First-principles data

## monoclinic Ti<sub>2</sub>CaO<sub>5</sub> (C2, #5), p-type transport
HSE06 + SOC results
remark: The holes are so heavy that they may hop rather than move in bands, which the calculation assumes
Seebeck coefficient at 300 K (doping 1e+18 per cm³): 704 μV/K
Seebeck coefficient at 300 K (doping 1e+19 per cm³): 506 μV/K
Seebeck coefficient at 300 K (doping 1e+20 per cm³): 307 μV/K
Seebeck coefficient at 300 K (doping 1e+21 per cm³): 104 μV/K

## monoclinic CaP<sub>2</sub> (P2<sub>1</sub>/c, #14), electron transport
HSE06 + SOC results
Seebeck coefficient at 300 K (doping 1e+18 per cm³): -527 μV/K
Seebeck coefficient at 300 K (doping 1e+19 per cm³): -332 μV/K
Seebeck coefficient at 300 K (doping 1e+20 per cm³): -162 μV/K
Seebeck coefficient at 300 K (doping 1e+21 per cm³): -60 μV/K

## monoclinic Ca<sub>6</sub>TeSe<sub>5</sub> (C2/m, #12), electron transport
r2SCAN + SOC results
Seebeck coefficient at 300 K (doping 1e+18 per cm³): -495 μV/K
Seebeck coefficient at 300 K (doping 1e+19 per cm³): -299 μV/K
Seebeck coefficient at 300 K (doping 1e+20 per cm³): -124 μV/K
Seebeck coefficient at 300 K (doping 1e+21 per cm³): -29 μV/K

## cinnabar-type HgSe (P3221), electrons
HSE06 + SOC results
Seebeck coefficient at 300 K (doping 1e+18 per cm³): -396 μV/K
Seebeck coefficient at 300 K (doping 1e+19 per cm³): -204 μV/K
Seebeck coefficient at 300 K (doping 1e+20 per cm³): -55 μV/K